Within r²SCAN, CrSiAsO (space group Pmc21) (at 600 K) is found to have a phononic part of the thermal conductivity for heat flow along the crystallographic a axis of 1.5 W/mK, a κ_lat (b axis) of 1.2 W/mK and a c-axis phonon thermal conductivity k_ph of 1.3 W/mK.

Within r2SCAN+rVV10, CsAs4O6I (space group No. 191) (temperature: 600 K) is found to have a lattice contribution to the thermal conductivity of 2.7 W/mK, an isotopically pure lattice thermal conductivity of 2.7 W/mK, a lattice thermal conductivity including grain-boundary scattering (100 nm grains) of 2.4 W/mK, a lattice contribution to the thermal diffusivity of 1.3 mm²/s, a constant-volume heat capacity of 1.99 MJ/(m³ K) and a heat-capacity-weighted phonon–phonon linewidth in per cent of frequency of 4.4.

Ca2InNbO6 (space group P21/c) (at 600 K) was studied in r²SCAN, where its phononic part of the thermal conductivity for heat flow along the crystallographic a axis equals 2.6 W/mK, its κ_lat (b axis) equals 2.5 W/mK and its c-axis phonon thermal conductivity k_ph equals 2.7 W/mK.

Within r²SCAN, NaSr3NbO6 (space group No. 167) (temperature: 300 K) is found to have a phononic part of the thermal conductivity for heat flow along the crystallographic a axis of 3.8 W/mK, a κ_lat (b axis) of 3.8 W/mK and a c-axis phonon thermal conductivity k_ph of 4.1 W/mK.

Within r²SCAN, Ca2HfO4 (space group No. 55) (temperature: 300 K) is found to have a lattice contribution to the thermal conductivity of 9.2 W/mK, an isotopically pure lattice thermal conductivity of 9.3 W/mK, a lattice thermal conductivity including grain-boundary scattering (100 nm grains) of 6.2 W/mK, a lattice contribution to the thermal diffusivity of 3.6 mm²/s, a constant-volume heat capacity of 2.53 MJ/(m³ K) and a heat-capacity-weighted phonon–phonon linewidth in per cent of frequency of 1.9.

Within r2SCAN+rVV10, CaAgBi (space group No. 186) (temperature: 300 K) is found to have a phononic part of the thermal conductivity for heat flow along the crystallographic a axis of 1.8 W/mK, a κ_lat (b axis) of 1.8 W/mK and a c-axis phonon thermal conductivity k_ph of 1.9 W/mK.

Zn2PdO4 (space group Imma) (at 600 K) was studied in r²SCAN, where its phononic part of the thermal conductivity for heat flow along the crystallographic a axis equals 6.0 W/mK, its κ_lat (b axis) equals 9.6 W/mK and its c-axis phonon thermal conductivity k_ph equals 6.5 W/mK.

Within r²SCAN, Rb2Cd(SeO3)2 (space group No. 166) (temperature: 300 K) is found to have a lattice contribution to the thermal conductivity of 1.4 W/mK, an isotopically pure lattice thermal conductivity of 1.4 W/mK, a lattice thermal conductivity including grain-boundary scattering (100 nm grains) of 1.2 W/mK, a lattice contribution to the thermal diffusivity of 0.70 mm²/s, a constant-volume heat capacity of 1.98 MJ/(m³ K) and a heat-capacity-weighted phonon–phonon linewidth in per cent of frequency of 5.5.

Within r²SCAN, ZnIrSbO6 (space group No. 102) (temperature: 300 K) is found to have a phononic part of the thermal conductivity for heat flow along the crystallographic a axis of 16 W/mK, a κ_lat (b axis) of 16 W/mK and a c-axis phonon thermal conductivity k_ph of 20 W/mK.

TbSF (space group P4/nmm) (at 600 K) was studied in r²SCAN, where its phononic part of the thermal conductivity for heat flow along the crystallographic a axis equals 2.8 W/mK, its κ_lat (b axis) equals 2.8 W/mK and its c-axis phonon thermal conductivity k_ph equals 2.3 W/mK.

Within r2SCAN+rVV10, NiBSe3 (space group No. 12) (temperature: 600 K) is found to have a phononic part of the thermal conductivity for heat flow along the crystallographic a axis of 25 W/mK, a κ_lat (b axis) of 22 W/mK and a c-axis phonon thermal conductivity k_ph of 3.4 W/mK.

Within r2SCAN+rVV10, Na2MnGe2Se6 (space group No. 140) (temperature: 300 K) is found to have a lattice contribution to the thermal conductivity of 0.97 W/mK, an isotopically pure lattice thermal conductivity of 0.99 W/mK, a lattice thermal conductivity including grain-boundary scattering (100 nm grains) of 0.79 W/mK, a lattice contribution to the thermal diffusivity of 0.64 mm²/s, a constant-volume heat capacity of 1.52 MJ/(m³ K) and a heat-capacity-weighted phonon–phonon linewidth in per cent of frequency of 4.6.